Simulation summary

* CsRbH2I4 (I422): r2SCAN0+SOC mean atomic volume 40.4 Å3/atom
* Ga2AlAs3 (P3m1): PET-OMat-S (machine-learned potential) isotropic average of the lattice thermal conductivity tensor at room temperature 29.40 W/m·K, lattice thermal conductivity perpendicular to the c axis at room temperature 31.76 W/m·K, c-axis lattice thermal conductivity at room temperature 24.66 W/m·K, isotropic average of the lattice thermal conductivity tensor at room temperature in the absence of isotopic disorder 29.80 W/m·K